r2SCAN gives a Zn atom (bonded to 4 O; 2.36 Å from the defect) at interstitial H (charge +1; as a hydroxyl; nearest metals Zn at 2.4 Å, Zn at 2.4 Å, Zn at 2.4 Å, Ga at 2.6 Å and Zn at 2.8 Å) in amorphous Ga-Zn oxide (Ga:Zn = 1:2) (remark: such values missed their lab check; a learned potential made the glass; includes a lasting rearrangement of the glass) a ⁶⁷Zn NQCC (C_Q) of 32.8 MHz and a quadrupole asymmetry parameter η of 0.17.
LAK on r2SCAN geometries gives a Zn atom (with a share of the trapped electrons; neighbours O at 1.96, 1.99 and 2.07 Å; nearest metal Zn at 2.43 Å; 3.03 Å from the defect) at interstitial H (charge -1; as a hydroxyl; nearest metals Zn at 2.2 Å, Zn at 2.4 Å, Zn at 2.4 Å, Zn at 2.4 Å and Zn at 2.8 Å) in amorphous GaZnO_x (Ga/Zn = 1/5) (remark: such values missed their lab check; a learned potential made the glass; it may ionize in a larger cell; metals trap two of the electrons, and in HSE06 such forms are almost never as stable as charge +1; includes a lasting rearrangement of the glass) a ⁶⁷Zn NQCC (C_Q) of -10.1 MHz and a quadrupole asymmetry parameter η of 0.77.